First-principles data

Calculations on monoclinic palladium tin selenide (PdSnSe$_{3}$) (C2/m) with r2SCAN+rVV10 and r2SCAN yield a wavenumber of the most intense infrared band of 221 cm⁻¹, an IR intensity of the most intense mode of 237 km/mol, a combined IR intensity of all vibrational modes of 448 km/mol and a largest ω$_{LO}$ among the polar modes of 261 cm⁻¹. With r2SCAN and HSE06, we obtain for rhombohedral aluminum ruthenium fluoride (AlRuF$_{6}$) (R$\bar{3}$) a wavenumber of the most intense infrared band of 579 cm⁻¹, an IR intensity of the most intense mode of 1433 km/mol, a combined IR intensity of all vibrational modes of 3108 km/mol and a largest ω$_{LO}$ among the polar modes of 745 cm⁻¹. Calculations on CrN2 (P-6m2) with r²SCAN yield a wavenumber of the most intense infrared band of 634 cm⁻¹, an IR intensity of the most intense mode of 150 km/mol, a combined IR intensity of all vibrational modes of 214 km/mol and a largest ω$_{LO}$ among the polar modes of 828 cm⁻¹. Calculations on orthorhombic RbP$_{4}$N$_{7}$ (Pnma) with r²SCAN yield a wavenumber of the most intense infrared band of 1184 cm⁻¹, an IR intensity of the most intense mode of 3949 km/mol, a combined IR intensity of all vibrational modes of 17651 km/mol and a largest ω$_{LO}$ among the polar modes of 1366 cm⁻¹. Calculations on Rb2AgI3 (Pnma) with r2SCAN+rVV10 and r2SCAN yield a wavenumber of the most intense infrared band of 87 cm⁻¹, an IR intensity of the most intense mode of 47.1 km/mol, a combined IR intensity of all vibrational modes of 230 km/mol and a largest ω$_{LO}$ among the polar modes of 121 cm⁻¹. Calculations on rhombohedral La$_{2}$GeI$_{2}$ (R$\bar{3}$m) with r2SCAN+rVV10 and r2SCAN yield a wavenumber of the most intense infrared band of 120 cm⁻¹, an IR intensity of the most intense mode of 1613 km/mol, a combined IR intensity of all vibrational modes of 2053 km/mol and a largest ω$_{LO}$ among the polar modes of 194 cm⁻¹. With r²SCAN, we obtain for rhombohedral TlAsF$_{6}$ (R$\bar{3}$) a wavenumber of the most intense infrared band of 663 cm⁻¹, an IR intensity of the most intense mode of 759 km/mol, a combined IR intensity of all vibrational modes of 1711 km/mol and a largest ω$_{LO}$ among the polar modes of 719 cm⁻¹. With r2SCAN+rVV10 and r2SCAN, we obtain for tetragonal C$_{2}$H$_{2}$CaO$_{4}$ (P4$_{3}$2$_{1}$2) a wavenumber of the most intense infrared band of 1600 cm⁻¹, an IR intensity of the most intense mode of 2350 km/mol, a combined IR intensity of all vibrational modes of 4231 km/mol and a largest ω$_{LO}$ among the polar modes of 2996 cm⁻¹. With r2SCAN+rVV10 and r2SCAN, we obtain for tetragonal BaCa$_{2}$SbAs (P4mm) a wavenumber of the most intense infrared band of 158 cm⁻¹, an IR intensity of the most intense mode of 381 km/mol, a combined IR intensity of all vibrational modes of 1097 km/mol and a largest ω$_{LO}$ among the polar modes of 286 cm⁻¹. With r²SCAN, we obtain for SrB2O4 (P21/c) a wavenumber of the most intense infrared band of 779 cm⁻¹, an IR intensity of the most intense mode of 1026 km/mol, a combined IR intensity of all vibrational modes of 5736 km/mol and a largest ω$_{LO}$ among the polar modes of 1221 cm⁻¹. With r2SCAN+rVV10 and r2SCAN, we obtain for KMgAs (P4/nmm) a wavenumber of the most intense infrared band of 227 cm⁻¹, an IR intensity of the most intense mode of 483 km/mol, a combined IR intensity of all vibrational modes of 661 km/mol and a largest ω$_{LO}$ among the polar modes of 309 cm⁻¹. With r²SCAN, we obtain for cubic copper molybdenum oxide (Cu$_{2}$MoO$_{4}$) (Fd$\bar{3}$m) a wavenumber of the most intense infrared band of 716 cm⁻¹, an IR intensity of the most intense mode of 2464 km/mol, a combined IR intensity of all vibrational modes of 2751 km/mol and a largest ω$_{LO}$ among the polar modes of 748 cm⁻¹. With r²SCAN, we obtain for monoclinic LiScGe$_{2}$O$_{6}$ (P2$_{1}$/c) a wavenumber of the most intense infrared band of 708 cm⁻¹, an IR intensity of the most intense mode of 1223 km/mol, a combined IR intensity of all vibrational modes of 7399 km/mol and a largest ω$_{LO}$ among the polar modes of 945 cm⁻¹. Calculations on monoclinic scandium phosphide (ScP$_{5}$) (P2$_{1}$/m) with r²SCAN yield a wavenumber of the most intense infrared band of 253 cm⁻¹, an IR intensity of the most intense mode of 212 km/mol, a combined IR intensity of all vibrational modes of 794 km/mol and a largest ω$_{LO}$ among the polar modes of 488 cm⁻¹. With r2SCAN and HSE06, we obtain for monoclinic lanthanum magnesium niobium oxide (La$_{2}$MgNbO$_{6}$) (P2$_{1}$/c) a wavenumber of the most intense infrared band of 318 cm⁻¹, an IR intensity of the most intense mode of 1695 km/mol, a combined IR intensity of all vibrational modes of 9976 km/mol and a largest ω$_{LO}$ among the polar modes of 677 cm⁻¹. Calculations on monoclinic MgP$_{2}$O$_{6}$ (C2/c) with r²SCAN yield a wavenumber of the most intense infrared band of 1009 cm⁻¹, an IR intensity of the most intense mode of 1194 km/mol, a combined IR intensity of all vibrational modes of 6152 km/mol and a largest ω$_{LO}$ among the polar modes of 1380 cm⁻¹. With r2SCAN+U and HSE06, we obtain for monoclinic magnesium nickel tantalum oxide (Mg$_{2}$NiTa$_{2}$O$_{8}$) (C2/c) a wavenumber of the most intense infrared band of 480 cm⁻¹, an IR intensity of the most intense mode of 1435 km/mol, a combined IR intensity of all vibrational modes of 11461 km/mol and a largest ω$_{LO}$ among the polar modes of 861 cm⁻¹. Calculations on orthorhombic CaAg$_{2}$GeS$_{4}$ (I222) with r²SCAN yield a wavenumber of the most intense infrared band of 217 cm⁻¹, an IR intensity of the most intense mode of 422 km/mol, a combined IR intensity of all vibrational modes of 2338 km/mol and a largest ω$_{LO}$ among the polar modes of 407 cm⁻¹. With r²SCAN, we obtain for ilmenite NaSbO$_{3}$ (R$\bar{3}$) a wavenumber of the most intense infrared band of 509 cm⁻¹, an IR intensity of the most intense mode of 860 km/mol, a combined IR intensity of all vibrational modes of 2493 km/mol and a largest ω$_{LO}$ among the polar modes of 693 cm⁻¹. With r2SCAN and PBEsol+U, we obtain for Ca2MgMnSe4 (P2/m) a wavenumber of the most intense infrared band of 177 cm⁻¹, an IR intensity of the most intense mode of 726 km/mol, a combined IR intensity of all vibrational modes of 2790 km/mol and a largest ω$_{LO}$ among the polar modes of 285 cm⁻¹. Calculations on matlockite-type NdOCl with r²SCAN yield a wavenumber of the most intense infrared band of 349 cm⁻¹, an IR intensity of the most intense mode of 1164 km/mol, a combined IR intensity of all vibrational modes of 1751 km/mol and a largest ω$_{LO}$ among the polar modes of 552 cm⁻¹. Calculations on trigonal AgSbTeO$_{6}$ (P$\bar{3}$1c) with r²SCAN yield a wavenumber of the most intense infrared band of 533 cm⁻¹, an IR intensity of the most intense mode of 2383 km/mol, a combined IR intensity of all vibrational modes of 4814 km/mol and a largest ω$_{LO}$ among the polar modes of 678 cm⁻¹. Calculations on orthorhombic potassium sodium rhenium hydride (KNaReH$_{9}$) (Pnma) with r²SCAN yield a wavenumber of the most intense infrared band of 1877 cm⁻¹, an IR intensity of the most intense mode of 1164 km/mol, a combined IR intensity of all vibrational modes of 4206 km/mol and a largest ω$_{LO}$ among the polar modes of 2095 cm⁻¹. With r2SCAN+rVV10 and r2SCAN, we obtain for orthorhombic In$_{5}$As$_{3}$S$_{3}$ (Pmm2) a wavenumber of the most intense infrared band of 247 cm⁻¹, an IR intensity of the most intense mode of 503 km/mol, a combined IR intensity of all vibrational modes of 3205 km/mol and a largest ω$_{LO}$ among the polar modes of 378 cm⁻¹.